First-principles data

- Ir_Ru in Ru(10-11) (site depth 0.3 Å): RPBE on rescaled rev-vdW-DF2 geometries (remark: the same calculation in rev-vdW-DF2 missed its lab check on pure metals) Ir-for-Ru substitution energy vs. solid iridium and ruthenium -0.41 eV, segregation energy E_seg with respect to the same type of site at a depth of 4.4 Å (negative if this site is favoured) -0.18 eV
- Cu on one N site 0.8 Å below the N-terminated ε-TaN(10-11) surface, Cu relaxes off the site: BEEF-vdW on rescaled rev-vdW-DF2 geometries (remark: the same calculation in rev-vdW-DF2 missed its lab check on pure metals) substitution energy of Cu for N, Cu from solid Cu, N returned to gaseous NH3 minus 3/2 H2 1.75 eV, segregation energy E_seg with respect to the same type of site at a depth of 4.8 Å (negative if this site is favoured) -4.75 eV
- single Ir-for-Ti substitution 1.0 Å deep in the Si-terminated C49-TiSi2(021) slab, axes a < c < b: RPBE on rescaled rev-vdW-DF2 geometries (remark: the same calculation in rev-vdW-DF2 missed its lab check on pure metals; the real surface would probably be partly covered by its own adatoms) Ir-for-Ti substitution energy vs. solid iridium and titanium 0.35 eV, segregation energy E_seg with respect to the same type of site at a depth of 4.5 Å (negative if this site is favoured) -1.69 eV